DFT results

1. (101) intermetallic NiAuSn4 surface (space group P4/mmm, #123), 11.2 Å film: DFT (PBEsol) work function 4.20 eV
2. (100) intermetallic BaCuSn surface (space group P4/nmm, #129), 4.7 Å film: DFT (PBEsol) work function 2.76 eV
3. ordered GeSe0.5Te0.5, bromine-on-selenium substitution in a sheet, under +0.75% of biaxial strain in its plane, 25% Br: TASK (remark: doubtful) work function 3.03 eV
4. iron germanide (Fe2Ge), (10-10) thin film, about 11 Å thick: DFT (PBEsol) work function 4.76 eV
5. palladium selenide (Pd5Se4) (space group P21/c, #14), (010) surface, 9.2 Å film: optB88-vdW work function 5.11 eV
6. (10-10) intermetallic Sc3Ir2In3 surface (space group P-62m, #189), 12.8 Å film: HISS work function 3.61 eV
7. ScPtAgZn (space group F-43m), (110) surface, 4.5 Å film: DFT (r2SCAN) work function 3.91 eV
8. (110) intermetallic HfTaMn2 surface (space group P4/mmm, #123), 6.5 Å film: BEEF-vdW work function 4.60 eV
9. intermetallic ScAuAg, (110) thin film, about 7 Å thick, with Cu for the outermost Ag: HISS work function 3.96 eV
10. (110) intermetallic GdCu surface (space group Pm-3m, #221), 14.6 Å film: DFT (PBEsol) work function 3.11 eV
11. yttrium aluminum carbide (Y6Al2C), (111) thin film, about 11 Å thick (on the ordered crystal's own axes), with Ga for the outermost Al: DFT (PBEsol) work function 3.57 eV
12. RbPdF6 (space group R-3m), (11-20) surface, 11.6 Å film: HSE03 work function 9.94 eV
13. (11-20) intermetallic MgLa3Al2 surface (space group P-3m1, #164), 8.0 Å film: DFT (r2SCAN) work function 3.25 eV
14. ZrRuIn, (010) film, about 12 Å thick ({001} on the underlying tetragonal axes): DFT (r2SCAN) work function 3.97 eV
15. intermetallic Sr5Mg, (10-10) thin film, about 12 Å thick ({11-20} on the underlying hexagonal axes), with Ba for the outermost Sr: DFT (PBEsol) work function 2.45 eV
16. (010) Ti3Ir2CuGaAl2 surface (space group Amm2, #38), 12.4 Å film: DFT (r2SCAN) work function 4.41 eV
17. Ag2Pd3Sn (space group C2/m), (010) surface, 8.3 Å film: DFT (r2SCAN) work function 4.56 eV
18. (110) CuGeNO surface (space group Pmc21, #26), 8.4 Å film: DFT (r2SCAN) work function 5.46 eV
19. (0001) intermetallic Fe2Al surface (space group P-3m1, #164), 12.7 Å film: DFT (PBEsol) work function 3.90 eV
20. Ca2CuO3 (space group Immm), (100) surface, 6.5 Å film: DFT (LDA) work function 2.76 eV
21. (10-11) intermetallic Ta7V6 surface (space group R-3m, #166), 12.9 Å film: DFT (r2SCAN) work function 4.09 eV
22. RuIr4 (space group I4/m), (100) surface, 6.0 Å film: DFT (r2SCAN) work function 5.09 eV
23. BaAuGe2 (space group Cmcm), (001) surface, 8.9 Å film: TASK work function 2.99 eV
24. Sc4PdIn3 (space group P4/mmm), (110) surface, 9.3 Å film: DFT (r2SCAN) work function 3.78 eV